Computed values

At the PBE level, Co8Ge5Si3 (R3) shows a lattice constant a of 6.434 Å, a c of 15.86 Å, a theoretical density of 8.049 g/cm^3, an average nearest-neighbor distance ⟨d_NN⟩ of 2.342 Å, a shortest bond length from Co to its first coordination sphere of 2.320 Å and a largest Co–ligand distance in the first coordination shell of 2.893 Å. According to PBE, Er4NiIn (F-43m) has a lattice constant a of 13.42 Å. According to PBEsol, MgS3Se2Zn4 (R3m) has a lattice constant a of 3.904 Å, a c of 48.07 Å, a theoretical density of 4.239 g/cm^3, an average nearest-neighbor distance ⟨d_NN⟩ of 2.355 Å, a shortest bond length from Zn to its first coordination sphere of 2.321 Å and a largest Zn–ligand distance in the first coordination shell of 2.443 Å. According to PBE, CoFe2Pt (Pmm2) has a lattice constant a of 2.799 Å, a unit-cell parameter b of 5.709 Å, a c of 9.574 Å, a theoretical density of 11.91 g/cm^3, an average nearest-neighbor distance ⟨d_NN⟩ of 2.477 Å and a shortest bond length from Co to its first coordination sphere of 2.411 Å. At the PBE level, Bi2F8InTl (Cm) shows a lattice constant a of 8.057 Å, a unit-cell parameter b of 8.122 Å, a c of 8.198 Å, a theoretical density of 5.504 g/cm^3, an average nearest-neighbor distance ⟨d_NN⟩ of 2.299 Å and a β (conventional cell) of 90.15 deg. According to PBE, Cr3DyMg2S8 (R-3m) has a lattice constant a of 7.349 Å and a c of 18.23 Å. According to PBE, As5CoPd4Sm4 (Cmcm) has a lattice constant a of 4.298 Å, a unit-cell parameter b of 33.27 Å and a c of 7.820 Å. According to PBEsol, Ni2SSe (P-6m2) (at p = 4.5 GPa) has a lattice constant a of 3.492 Å, a c of 5.067 Å, a theoretical density of 7.090 g/cm^3, an average nearest-neighbor distance ⟨d_NN⟩ of 2.368 Å, a shortest bond length from Se to its first coordination sphere of 2.407 Å and a largest Se–ligand distance in the first coordination shell of 2.407 Å. At the PBEsol level, RuNiAl2 (Cmmm) shows a lattice constant a of 5.736 Å, a unit-cell parameter b of 11.56 Å, a c of 3.025 Å, a theoretical density of 7.078 g/cm^3 and an average nearest-neighbor distance ⟨d_NN⟩ of 2.509 Å. According to PBEsol, AlCu3FePd3 (P-4m2) has a lattice constant a of 3.694 Å, a c of 7.595 Å, a theoretical density of 9.494 g/cm^3, an average nearest-neighbor distance ⟨d_NN⟩ of 2.604 Å, a shortest bond length from Fe to its first coordination sphere of 2.612 Å and a largest Fe–ligand distance in the first coordination shell of 2.705 Å. At the rev-vdW-DF2 level, HfPtS4 (P2/m) (+2.4% biaxial strain in the (100) plane) shows a lattice constant a of 5.612 Å, a unit-cell parameter b of 3.694 Å, a c of 6.052 Å, a theoretical density of 6.645 g/cm^3, an average nearest-neighbor distance ⟨d_NN⟩ of 2.464 Å and a shortest bond length from Pt to its first coordination sphere of 2.440 Å. According to PBE+U, Ca4Cr6O13 (I-43m) has a lattice constant a of 9.183 Å. At the PBEsol level, HZO (HfZrO4) (P21) (-1.2% equibiaxial strain in (001)) shows a lattice constant a of 5.042 Å, a unit-cell parameter b of 5.125 Å, a c of 5.326 Å, a theoretical density of 8.159 g/cm^3, an average nearest-neighbor distance ⟨d_NN⟩ of 2.058 Å and a shortest bond length from O to its first coordination sphere of 2.015 Å. At the PBE level, a sheet of AlCl3 shows a lattice constant a of 6.030 Å, an average nearest-neighbor distance ⟨d_NN⟩ of 2.346 Å, a thickness between the outermost atoms of 2.678 Å, a shortest bond length from Cl to its first coordination sphere of 2.346 Å and a largest Cl–ligand distance in the first coordination shell of 2.346 Å. According to PBE+D3(BJ), MoS2Se2Ta (P-6m2) has a lattice constant a of 3.285 Å, a c of 12.35 Å, a theoretical density of 7.182 g/cm^3, an average nearest-neighbor distance ⟨d_NN⟩ of 2.500 Å, a shortest bond length from Mo to its first coordination sphere of 2.432 Å and a largest Mo–ligand distance in the first coordination shell of 2.432 Å. At the PBE level, CNNbTa (Pmm2) shows a lattice constant a of 2.873 Å, a unit-cell parameter b of 3.013 Å, a c of 5.193 Å, a theoretical density of 11.07 g/cm^3 and an average nearest-neighbor distance ⟨d_NN⟩ of 2.248 Å.